r2SCAN+rVV10 predicts that a S monomer on Al(100) has a d(ad–Al), shortest, most stable site of 2.27 Å, a vertical distance above the outermost atom of the clean surface, at the minimum-energy site of 1.49 Å and a magnitude of the Hirshfeld atomic spin population N↑ − N↓ of the adatom at the minimum-energy site of 0.00 μ_B.